With r²SCAN, we obtain for a (112)-oriented Ti4Fe4La8SiAs3N12 surface (P4mm) a specific surface energy of 1.18 J/m2.
With r2SCAN+rVV10, we obtain for xenon dibromide (Pmma) a V/N of 43.2 Å³/atom.
Calculations on WBeB (Cmcm) with r²SCAN yield a calculated density of 10.89 g cm⁻³, an E_coh per atom of 6.00 eV atom⁻¹ and a density of states at the Fermi level of 0.566 per eV per atom.
Calculations on Ag3As2 (P2/m) with r2SCAN+rVV10 yield a V/N of 19.0 Å³/atom.
Calculations on NiGdO2 (C2/m) with a test of r2SCAN+U's magnetic order (no splitting calculated) (remark: not an altermagnet) yield a HSE06 mean altermagnetic band splitting of 0.000 eV.
With r²SCAN, we obtain for Co2Mn9Ho3B4 (P6/mmm) a V/N of 13.3 Å³/atom.
Calculations on Co3AlTiO8 (R-3m) with HSE06 yield an elastic modulus E at the HSE06 level of 294 GPa, a modulus of rigidity from HSE06 of 119 GPa, a HSE06 bulk modulus of 187 GPa and a ratio of Young's modulus to density of 56.6 GPa cm³/g.
Calculations on magnesium nitride (P63/mmc) with r²SCAN yield a calculated density of 2.68 g cm⁻³ and an E_coh per atom of 3.80 eV atom⁻¹. In the lab, Mg3N2 (Ia-3) shows a cohesive energy of 442.96 kcal/mol, or 3.8417 eV per atom (enthalpy of atomisation at 298.15 K). In the lab, Mg3N2 (cubic, Ia-3) shows a density of 2.71 g/cm³ (298 K).
Calculations on CaScCCl (P63mc) with r²SCAN yield an E_form of -1.15 eV atom⁻¹.
With a learned potential, on a structure that the potential relaxed and DFT didn't, we obtain for OsTa (P42/n) a volume after relaxation with a machine-learning interatomic potential instead of DFT of 16.60 Å³/atom, an E_f (MLIP energy and geometry, not DFT-relaxed) of -0.157 eV atom⁻¹ and a MLIP energy above competing phases (MLIP-relaxed structure, no DFT relaxation) of 190 meV/atom.
With r²SCAN, we obtain for SrFe2TeO6 (Cmc21) a largest atom-resolved magnetic moment of 3.60 Bohr magnetons, a net magnetization of 0.00 T and an energy advantage of parallel spin alignment over the best alternative arrangement of -276 meV per magnetic atom.
With r2SCAN+U+rVV10, we obtain for CaCu3Tc4O12 (Im-3) a bulk elastic modulus of 235 GPa.
Calculations on NiTaO4 (I41md) with HSE06 fit to orders, Monte Carlo yield a Curie point from an HSE06 fit to magnetic orderings of 215 K.
Calculations on RhLi2 (Fm-3m) with r²SCAN yield an E_form of 0.50 eV atom⁻¹.
With r²SCAN, we obtain for CoNbAs (Pnma) an E_form of -0.50 eV atom⁻¹.
With r2SCAN+U, we obtain for alpha-gallium(III) oxide (R-3c) an E_form of -2.16 eV atom⁻¹. As measured, Ga2O3 (β, C2/m) has a formation enthalpy of -260.3 kcal/mol, or -2.258 eV/atom (298 K).